First-principles data

Compound, Case, Functional, Remark, Result
the reaction SiOCH3* → CH3O* + Si* on Si-terminated HfSi(210) (axes b < c < a), -, RPBE//rev-vdW-DF2, -, reaction barrier measured from the adsorbed reactant 0.33 eV
the reaction CH2CH* → C2H2* + H* on Ir(211), -, r2SCAN+rVV10//rev-vdW-DF2, the same calculation in rev-vdW-DF2 missed its lab check, reaction barrier measured from the adsorbed reactant 0.51 eV
Pt(CH3)(CO)* → Pt(CH3)* + CO* on Pt(111), -, r2SCAN+rVV10//rev-vdW-DF2, the same calculation in rev-vdW-DF2 missed its lab check, reaction barrier measured from the adsorbed reactant 0.32 eV
AlH3Br(ads) → AlH3(ads) + Br(ads) on Al-terminated Al3Ta(110), -, rev-vdW-DF2, this method missed its lab check, reaction barrier measured from the adsorbed reactant 0.12 eV
"loss of one H atom from adsorbed AlHCl to the Cu(111) surface, leaving AlCl* and H*", -, rev-vdW-DF2, this method missed its lab check, reaction barrier measured from the adsorbed reactant 0.05 eV
reaction Ru(C6H6)(chd)* → Ru(chd)* + C6H6* on Ru(0001) precovered with 5.0 O per nm², "1.59 nm² cell, chd: 1,3-cyclohexadiene", rev-vdW-DF2, this method missed its lab check on clean surfaces' barriers; DFT didn't follow the whole path; the saddle is mainly another motion than the bond's breaking, reaction barrier measured from the adsorbed reactant 1.26 eV
the reaction CH3CH2CH* → CH3CH2C* + H* on Mo(110), -, optB88-vdW//rev-vdW-DF2, the same calculation in rev-vdW-DF2 missed its lab check, reaction barrier measured from the adsorbed reactant 0.19 eV
the reaction cyclo[CH(SiI)CHCHCHCH]* → cyclo[CH(Si)CHCHCHCH]* + I* on Si-terminated hexagonal MoSi2(10-11), -, optB88-vdW//rev-vdW-DF2, the same calculation in rev-vdW-DF2 missed its lab check, reaction barrier measured from the adsorbed reactant 0.48 eV
formation of Al(N(CH3)2)(Me-amd)* and N(CH3)2* from the surface-bound amidinate complex Al(N(CH3)2)2(Me-amd) on the Al/Ni-terminated (110) facet of NiAl, "Me-amd: N,N'-dimethylacetamidinate", RPBE//rev-vdW-DF2, -, reaction barrier measured from the adsorbed reactant 0.08 eV; TS energy vs. gas-phase reactant 0.11 eV
Al(C2H5)I* → AlI* + C2H5* on Al/Sc-terminated Al3Sc(111), -, optB88-vdW//rev-vdW-DF2, the same calculation in rev-vdW-DF2 missed its lab check, reaction barrier measured from the adsorbed reactant 1.17 eV
surface reaction Al(CH3)2ClI(a) → Al(CH3)ClI(a) + CH3(a) over Al-terminated TiAl(110) (γ phase), -, RPBE//rev-vdW-DF2, -, reaction barrier measured from the adsorbed reactant 1.25 eV
"H loss from cyclo[CCHCH2CHCHCH]* to the surface, giving cyclo[CCHCHCHCHCH]* + H*, on Co(0001)", -, RPBE//rev-vdW-DF2, -, reaction barrier measured from the adsorbed reactant 0.82 eV
reaction HCl* → Cl* + H* on Co/Si-terminated CoSi(100) precovered with 8.5 Cl per nm², in-plane cell area 1.17 nm², RPBE//rev-vdW-DF2, the surface itself rearranges, reaction barrier measured from the adsorbed reactant 1.41 eV; TS energy vs. gas-phase reactant 1.46 eV
bond scission step MoNI* → MoI* + N* on the Mo/N-terminated (001) facet of β-Mo2N, -, rev-vdW-DF2, "this method missed its lab check; the barrier may be far too high, as the path may not begin at the reactant's lowest pose", reaction barrier measured from the adsorbed reactant 1.19 eV
the reaction tmeda* → CH3N(CH2)CH2CH2N(CH3)CH3* + H* on Al/Co-terminated CoAl(110), tmeda: tetramethylethylenediamine, optB88-vdW//rev-vdW-DF2, the same calculation in rev-vdW-DF2 missed its lab check, reaction barrier measured from the adsorbed reactant 0.75 eV; TS energy vs. gas-phase reactant -0.74 eV
"H loss from cyclo[CH2CH2CH2CH2CHCH]* to the surface, giving cyclo[CH2CH2CH2CHCHCH]* + H*, on N/Ti-terminated TiN(100)", -, rev-vdW-DF2, this method missed its lab check, reaction barrier measured from the adsorbed reactant 1.23 eV; TS energy vs. gas-phase reactant 0.56 eV
bond scission of adsorbed CHNH that gives CH* and NH* on the Si-terminated (111) surface of CoSi2, -, r2SCAN+rVV10//rev-vdW-DF2, the same calculation in rev-vdW-DF2 missed its lab check, reaction barrier measured from the adsorbed reactant 1.57 eV
CHCHCH dissociation into C2H2 and CH on the Si-terminated (011) surface of MnP-type RhSi (lattice axes b < a < c), -, RPBE//rev-vdW-DF2, -, reaction barrier measured from the adsorbed reactant 2.28 eV
CH3CH(C)NCHCNC* → CH3CH(C)NCHC* + CN* on Ni(111), -, r2SCAN+rVV10//rev-vdW-DF2, the same calculation in rev-vdW-DF2 missed its lab check, reaction barrier measured from the adsorbed reactant 0.60 eV
TaBr2(ads) → TaBr(ads) + Br(ads) on Si-terminated TaSi2(10-12), -, rev-vdW-DF2, this method missed its lab check, reaction barrier measured from the adsorbed reactant 0.25 eV
the reaction Mo(CH3C(CH2)(CH3)N)* → Mo* + CH3C(CH2)(CH3)N* on Si-terminated Mo5Si3(110), -, r2SCAN+rVV10//rev-vdW-DF2, the same calculation in rev-vdW-DF2 missed its lab check, reaction barrier measured from the adsorbed reactant 0.96 eV
"SiI2CH2CHCH2* → CH2CHCH2* + SiI2* step on the Ni-terminated (100) facet of δ-Ni2Si, indexed with b < a < c", -, r2SCAN+rVV10//rev-vdW-DF2, the same calculation in rev-vdW-DF2 missed its lab check, reaction barrier measured from the adsorbed reactant 0.98 eV
SiBr* ⟶ Br* + Si* dissociation on the Si-terminated (110) facet of Mo3Si, -, RPBE//rev-vdW-DF2, the saddle is mainly another motion than the bond's breaking, reaction barrier measured from the adsorbed reactant 0.42 eV
Ir(CH3NC(CH3)NCH2)(CO)2(ad) → Ir(CO)2(ad) + CH3NC(CH3)NCH2(ad) on IrAl(110) (Al/Ir termination), -, optB88-vdW//rev-vdW-DF2, the same calculation in rev-vdW-DF2 missed its lab check, reaction barrier measured from the adsorbed reactant 0.45 eV